Nb$_{2}$YLaO$_{8}$ in #5, P at the O position (site 2 of 4), 12.5% P doping
functional: DFT (PBEsol)
net spin moment of the cell: 1 μB
largest spin moment on one atom: 0.272 μB

BiSb$_{3}$ in #160, (11-20) surface plane, t$_{film}$ = 4.4 Å
functional: PET-OMAD-S (machine-learned potential)
surface energy: 0.3 J/m²

Ga$_{2}$Sc$_{2}$Li in #127
functional: DFT (PBE)
density of states within about 0.4 eV of the Fermi level: 0.748 states/eV per atom

Sn$_{2}$HfGeO$_{8}$ in #35, neutral missing O atom (site 3 of 4), 24-site supercell
functional: HSE06@PBE
calculated widest gap near the Fermi level: 2.920 eV
calculated gap between filled and empty levels: 2.920 eV